First-principles data

Q: What does optB88-vdW//rev-vdW-DF2 give for the reaction Ni(acac)2(g) + 2 SiH2Cl2(g) → NiSi(s) + 2 Hacac(g) + SiCl2(g) + 2 HCl(g) (Hacac: acetylacetone (enol), acac: acetylacetonate) (remark: this method missed its lab check, putting depositions too far uphill)?
A: The electronic contribution to the reaction energy is 1.67 eV, the free energy change of the reaction at 200 °C, 1 bar of each gas is 0.19 eV, the free energy change of the reaction at 300 °C, 1 bar of each gas is -0.11 eV and the free energy change of the reaction at 400 °C, 1 bar of each gas is -0.41 eV.

Q: What does RPBE//rev-vdW-DF2 give for the reaction 3 Mo((CH3)3CN)2(N(CH3)2)2(g) + SiHCl3(g) → Mo3Si(s) + 6 CH3C(CH2)CH3(g) + 6 CH3NCH2(g) + 5 H2(g) + 3 N2(g) + 3 HCl(g) (remark: this method missed its lab check, putting depositions too far uphill)?
A: The electronic contribution to the reaction energy is 8.74 eV, the free energy change of the reaction at 200 °C, 1 bar of each gas is -6.91 eV, the free energy change of the reaction at 300 °C, 1 bar of each gas is -9.69 eV and the free energy change of the reaction at 400 °C, 1 bar of each gas is -12.48 eV.

Task: estimate the RPBE//rev-vdW-DF2 result for the reaction Ni(acac)2(g) + 3 N2H4(g) → Ni(s) + 6 HCN(g) + 4 CO(g) + 10 H2(g) (acac: acetylacetonate) (remark: this method missed its lab check, putting depositions too far uphill).
Answer: electronic contribution to the reaction energy 11.19 eV, free energy change of the reaction at 200 °C, 1 bar of each gas -2.45 eV, free energy change of the reaction at 300 °C, 1 bar of each gas -4.70 eV and free energy change of the reaction at 400 °C, 1 bar of each gas -6.97 eV

Q: What does r2SCAN+rVV10//rev-vdW-DF2 give for the reaction Ru(C6H6)(chd)(g) + 12 NH3(g) → Ru(s) + 12 HCN(g) + 19 H2(g) (chd: 1,3-cyclohexadiene) (remark: this method missed its lab check, putting depositions too far uphill)?
A: The electronic contribution to the reaction energy is 27.60 eV, the free energy change of the reaction at 200 °C, 1 bar of each gas is 11.51 eV, the free energy change of the reaction at 300 °C, 1 bar of each gas is 9.07 eV and the free energy change of the reaction at 400 °C, 1 bar of each gas is 6.58 eV.